DFT results

r²SCAN+SOC run on Mg2HgS3 (Fdd2), electrons finished: thermopower at 300 K for a doping level of 1e+18 cm⁻³ = -326 μV K⁻¹, thermopower at 300 K for a doping level of 1e+19 cm⁻³ = -146 μV K⁻¹, thermopower at 300 K for a doping level of 1e+20 cm⁻³ = -41 μV K⁻¹
r²SCAN+SOC run on ordered Ba1.5Sr0.5SiO4 (P-3m1), valence-band holes finished: thermopower at 300 K for a doping level of 1e+18 cm⁻³ = 746 μV K⁻¹, thermopower at 300 K for a doping level of 1e+19 cm⁻³ = 547 μV K⁻¹, thermopower at 300 K for a doping level of 1e+20 cm⁻³ = 351 μV K⁻¹, thermopower at 300 K for a doping level of 1e+21 cm⁻³ = 165 μV K⁻¹
HSE06+SOC run on Sr3(AsO4)2 (R-3m), valence-band holes finished: thermopower at 300 K for a doping level of 1e+18 cm⁻³ = 719 μV K⁻¹, thermopower at 300 K for a doping level of 1e+19 cm⁻³ = 521 μV K⁻¹, thermopower at 300 K for a doping level of 1e+20 cm⁻³ = 326 μV K⁻¹, thermopower at 300 K for a doping level of 1e+21 cm⁻³ = 152 μV K⁻¹
HSE06+SOC run on Mg2PtSi (P63/mmc), electron carriers finished: thermopower at 300 K for a doping level of 1e+18 cm⁻³ = 1 μV K⁻¹, thermopower at 300 K for a doping level of 1e+19 cm⁻³ = 1 μV K⁻¹, thermopower at 300 K for a doping level of 1e+20 cm⁻³ = 1 μV K⁻¹, thermopower at 300 K for a doping level of 1e+21 cm⁻³ = 1 μV K⁻¹
HSE06+SOC run on Li2Ga2GeS6 (Fdd2), valence-band holes finished: thermopower at 300 K for a doping level of 1e+18 cm⁻³ = 523 μV K⁻¹, thermopower at 300 K for a doping level of 1e+19 cm⁻³ = 328 μV K⁻¹, thermopower at 300 K for a doping level of 1e+20 cm⁻³ = 160 μV K⁻¹, thermopower at 300 K for a doping level of 1e+21 cm⁻³ = 75 μV K⁻¹
HSE06+SOC run on ordered Hg0.125Cd0.875Te (F-43m), electron carriers finished: thermopower at 300 K for a doping level of 1e+18 cm⁻³ = -188 μV K⁻¹, thermopower at 300 K for a doping level of 1e+19 cm⁻³ = -60 μV K⁻¹
r²SCAN+SOC run on MgAs4 (P41212), electrons (remark: The undoped crystal's own electrons and holes change the coefficient by 10 μV/K or more up to 10¹⁸ per cm³ at 900 K, and the second set's often at heavier doping and lower temperature too. Those values hang on the gap, and on giving electrons and holes the same relaxation time. r2SCAN usually makes a gap too narrow. HSE06 gives these bands a gap of 1.45 eV) finished: thermopower at 300 K for a doping level of 1e+18 cm⁻³ = -585 μV K⁻¹, thermopower at 300 K for a doping level of 1e+19 cm⁻³ = -387 μV K⁻¹, thermopower at 300 K for a doping level of 1e+20 cm⁻³ = -193 μV K⁻¹, thermopower at 300 K for a doping level of 1e+21 cm⁻³ = -56 μV K⁻¹
HSE06+SOC run on ZnInF3 (Cmcm), electrons finished: thermopower at 300 K for a doping level of 1e+18 cm⁻³ = -625 μV K⁻¹, thermopower at 300 K for a doping level of 1e+19 cm⁻³ = -426 μV K⁻¹, thermopower at 300 K for a doping level of 1e+20 cm⁻³ = -226 μV K⁻¹, thermopower at 300 K for a doping level of 1e+21 cm⁻³ = -39 μV K⁻¹
HSE06+SOC run on zinc-blende BP (F-43m), electrons finished: thermopower at 300 K for a doping level of 1e+18 cm⁻³ = -527 μV K⁻¹, thermopower at 300 K for a doping level of 1e+19 cm⁻³ = -330 μV K⁻¹, thermopower at 300 K for a doping level of 1e+20 cm⁻³ = -150 μV K⁻¹, thermopower at 300 K for a doping level of 1e+21 cm⁻³ = -38 μV K⁻¹
HSE06+SOC run on minyulite (KAl2(PO4)2F·4H2O), valence-band holes (remark: The holes are so heavy that they may hop rather than move in bands, which the calculation assumes) finished: thermopower at 300 K for a doping level of 1e+18 cm⁻³ = 807 μV K⁻¹, thermopower at 300 K for a doping level of 1e+19 cm⁻³ = 609 μV K⁻¹, thermopower at 300 K for a doping level of 1e+20 cm⁻³ = 410 μV K⁻¹, thermopower at 300 K for a doping level of 1e+21 cm⁻³ = 208 μV K⁻¹
r²SCAN+SOC run on Ti2FeNiSb2 (R3m), electron carriers (remark: The undoped crystal's own electrons and holes change the coefficient by 10 μV/K or more up to 10¹⁹ per cm³ at 900 K, and the second set's often at heavier doping and lower temperature too. Those values hang on the gap, and on giving electrons and holes the same relaxation time. HSE06 gives these bands a gap of 1.50 eV) finished: thermopower at 300 K for a doping level of 1e+18 cm⁻³ = -751 μV K⁻¹, thermopower at 300 K for a doping level of 1e+19 cm⁻³ = -553 μV K⁻¹, thermopower at 300 K for a doping level of 1e+20 cm⁻³ = -357 μV K⁻¹, thermopower at 300 K for a doping level of 1e+21 cm⁻³ = -176 μV K⁻¹
r²SCAN+SOC run on YMoN3 (C2/c), valence-band holes finished: thermopower at 300 K for a doping level of 1e+18 cm⁻³ = 526 μV K⁻¹, thermopower at 300 K for a doping level of 1e+19 cm⁻³ = 330 μV K⁻¹, thermopower at 300 K for a doping level of 1e+20 cm⁻³ = 146 μV K⁻¹, thermopower at 300 K for a doping level of 1e+21 cm⁻³ = 55 μV K⁻¹
r²SCAN+SOC run on Nb4AlC3 MAX phase, electron carriers (remark: The undoped crystal's own electrons and holes change the coefficient by 10 μV/K or more up to 10²⁰ per cm³ at 300 K, up to 10²¹ at 600 K and up to 10²¹ at 900 K, and the second set's often at heavier doping and lower temperature too. Those values hang on the overlap, and on giving electrons and holes the same relaxation time. r2SCAN can close a real gap. HSE06 gives these bands no gap) finished: thermopower at 300 K for a doping level of 1e+18 cm⁻³ = -13 μV K⁻¹, thermopower at 300 K for a doping level of 1e+19 cm⁻³ = -13 μV K⁻¹, thermopower at 300 K for a doping level of 1e+20 cm⁻³ = -13 μV K⁻¹, thermopower at 300 K for a doping level of 1e+21 cm⁻³ = -13 μV K⁻¹
HSE06+SOC run on ZnTe, electron carriers finished: thermopower at 300 K for a doping level of 1e+18 cm⁻³ = -225 μV K⁻¹, thermopower at 300 K for a doping level of 1e+19 cm⁻³ = -77 μV K⁻¹, thermopower at 300 K for a doping level of 1e+20 cm⁻³ = -71 μV K⁻¹
r²SCAN+SOC run on Ge3F8 (P21/c), valence-band holes finished: thermopower at 300 K for a doping level of 1e+18 cm⁻³ = 667 μV K⁻¹, thermopower at 300 K for a doping level of 1e+19 cm⁻³ = 469 μV K⁻¹, thermopower at 300 K for a doping level of 1e+20 cm⁻³ = 272 μV K⁻¹, thermopower at 300 K for a doping level of 1e+21 cm⁻³ = 93 μV K⁻¹
r²SCAN+SOC run on Ba2AlTaO6 (Fm-3m), electrons finished: thermopower at 300 K for a doping level of 1e+18 cm⁻³ = -590 μV K⁻¹, thermopower at 300 K for a doping level of 1e+19 cm⁻³ = -393 μV K⁻¹, thermopower at 300 K for a doping level of 1e+20 cm⁻³ = -209 μV K⁻¹, thermopower at 300 K for a doping level of 1e+21 cm⁻³ = -87 μV K⁻¹
r²SCAN+SOC run on Na2La2Ti3O10 (I4/mmm), holes finished: thermopower at 300 K for a doping level of 1e+18 cm⁻³ = 772 μV K⁻¹, thermopower at 300 K for a doping level of 1e+19 cm⁻³ = 573 μV K⁻¹, thermopower at 300 K for a doping level of 1e+20 cm⁻³ = 377 μV K⁻¹, thermopower at 300 K for a doping level of 1e+21 cm⁻³ = 189 μV K⁻¹
r²SCAN+SOC run on kesterite Cu2ZnSiSe4, electron carriers finished: thermopower at 300 K for a doping level of 1e+18 cm⁻³ = -241 μV K⁻¹, thermopower at 300 K for a doping level of 1e+19 cm⁻³ = -88 μV K⁻¹, thermopower at 300 K for a doping level of 1e+20 cm⁻³ = -35 μV K⁻¹
HSE06+SOC run on Pd2P2O7 (C2/c), electron carriers finished: thermopower at 300 K for a doping level of 1e+18 cm⁻³ = -611 μV K⁻¹, thermopower at 300 K for a doping level of 1e+19 cm⁻³ = -413 μV K⁻¹, thermopower at 300 K for a doping level of 1e+20 cm⁻³ = -224 μV K⁻¹, thermopower at 300 K for a doping level of 1e+21 cm⁻³ = -89 μV K⁻¹
HSE06+SOC run on Sn2(PO4)Cl (Ama2), electron carriers finished: thermopower at 300 K for a doping level of 1e+18 cm⁻³ = -509 μV K⁻¹, thermopower at 300 K for a doping level of 1e+19 cm⁻³ = -314 μV K⁻¹, thermopower at 300 K for a doping level of 1e+20 cm⁻³ = -140 μV K⁻¹, thermopower at 300 K for a doping level of 1e+21 cm⁻³ = -45 μV K⁻¹
HSE06+SOC run on ZnSeO4 (Cmcm), valence-band holes finished: thermopower at 300 K for a doping level of 1e+18 cm⁻³ = 636 μV K⁻¹, thermopower at 300 K for a doping level of 1e+19 cm⁻³ = 438 μV K⁻¹, thermopower at 300 K for a doping level of 1e+20 cm⁻³ = 245 μV K⁻¹, thermopower at 300 K for a doping level of 1e+21 cm⁻³ = 87 μV K⁻¹
r²SCAN+SOC run on MgS (R3m), holes finished: thermopower at 300 K for a doping level of 1e+18 cm⁻³ = 597 μV K⁻¹, thermopower at 300 K for a doping level of 1e+19 cm⁻³ = 401 μV K⁻¹, thermopower at 300 K for a doping level of 1e+20 cm⁻³ = 223 μV K⁻¹, thermopower at 300 K for a doping level of 1e+21 cm⁻³ = 109 μV K⁻¹
r²SCAN+SOC run on BaTiO3 (C2221), holes finished: thermopower at 300 K for a doping level of 1e+18 cm⁻³ = 598 μV K⁻¹, thermopower at 300 K for a doping level of 1e+19 cm⁻³ = 401 μV K⁻¹, thermopower at 300 K for a doping level of 1e+20 cm⁻³ = 214 μV K⁻¹, thermopower at 300 K for a doping level of 1e+21 cm⁻³ = 99 μV K⁻¹
r²SCAN+SOC run on BN (P63/mmc), electron carriers finished: thermopower at 300 K for a doping level of 1e+18 cm⁻³ = -556 μV K⁻¹, thermopower at 300 K for a doping level of 1e+19 cm⁻³ = -359 μV K⁻¹, thermopower at 300 K for a doping level of 1e+20 cm⁻³ = -173 μV K⁻¹, thermopower at 300 K for a doping level of 1e+21 cm⁻³ = -50 μV K⁻¹
HSE06+SOC run on HgCd2Se3 (Cc), valence-band holes finished: thermopower at 300 K for a doping level of 1e+18 cm⁻³ = 491 μV K⁻¹, thermopower at 300 K for a doping level of 1e+19 cm⁻³ = 296 μV K⁻¹, thermopower at 300 K for a doping level of 1e+20 cm⁻³ = 125 μV K⁻¹, thermopower at 300 K for a doping level of 1e+21 cm⁻³ = 44 μV K⁻¹
HSE06+SOC run on Ag2SnTeS2 (Cmc21), electrons finished: thermopower at 300 K for a doping level of 1e+18 cm⁻³ = -248 μV K⁻¹, thermopower at 300 K for a doping level of 1e+19 cm⁻³ = -92 μV K⁻¹, thermopower at 300 K for a doping level of 1e+20 cm⁻³ = -26 μV K⁻¹
r²SCAN+SOC run on MgCdS2 (P3m1), holes finished: thermopower at 300 K for a doping level of 1e+18 cm⁻³ = 602 μV K⁻¹, thermopower at 300 K for a doping level of 1e+19 cm⁻³ = 406 μV K⁻¹, thermopower at 300 K for a doping level of 1e+20 cm⁻³ = 220 μV K⁻¹, thermopower at 300 K for a doping level of 1e+21 cm⁻³ = 70 μV K⁻¹
r²SCAN+SOC run on KAlP4O12 (C2/m), electron carriers finished: thermopower at 300 K for a doping level of 1e+18 cm⁻³ = -417 μV K⁻¹, thermopower at 300 K for a doping level of 1e+19 cm⁻³ = -225 μV K⁻¹, thermopower at 300 K for a doping level of 1e+20 cm⁻³ = -75 μV K⁻¹
r²SCAN+SOC run on InP5 (Pmc21), electron carriers (remark: The undoped crystal's own electrons and holes change the coefficient by 10 μV/K or more up to 10¹⁸ per cm³ at 600 K and up to 10¹⁹ at 900 K, and the second set's often at heavier doping and lower temperature too. Those values hang on the gap, and on giving electrons and holes the same relaxation time. r2SCAN usually makes a gap too narrow. HSE06 gives these bands a gap of 0.90 eV) finished: thermopower at 300 K for a doping level of 1e+18 cm⁻³ = -457 μV K⁻¹, thermopower at 300 K for a doping level of 1e+19 cm⁻³ = -264 μV K⁻¹, thermopower at 300 K for a doping level of 1e+20 cm⁻³ = -103 μV K⁻¹, thermopower at 300 K for a doping level of 1e+21 cm⁻³ = -61 μV K⁻¹
HSE06+SOC run on HgCd2Te3 (Cc), holes finished: thermopower at 300 K for a doping level of 1e+18 cm⁻³ = 448 μV K⁻¹, thermopower at 300 K for a doping level of 1e+19 cm⁻³ = 255 μV K⁻¹, thermopower at 300 K for a doping level of 1e+20 cm⁻³ = 96 μV K⁻¹, thermopower at 300 K for a doping level of 1e+21 cm⁻³ = 29 μV K⁻¹
HSE06+SOC run on BaBi2O6 (P-31m), valence-band holes finished: thermopower at 300 K for a doping level of 1e+18 cm⁻³ = 791 μV K⁻¹, thermopower at 300 K for a doping level of 1e+19 cm⁻³ = 593 μV K⁻¹, thermopower at 300 K for a doping level of 1e+20 cm⁻³ = 395 μV K⁻¹, thermopower at 300 K for a doping level of 1e+21 cm⁻³ = 202 μV K⁻¹
HSE06+SOC run on Th2AlH4 (I4/mcm), electron carriers finished: thermopower at 300 K for a doping level of 1e+18 cm⁻³ = 4 μV K⁻¹, thermopower at 300 K for a doping level of 1e+19 cm⁻³ = 4 μV K⁻¹, thermopower at 300 K for a doping level of 1e+20 cm⁻³ = 4 μV K⁻¹, thermopower at 300 K for a doping level of 1e+21 cm⁻³ = 3 μV K⁻¹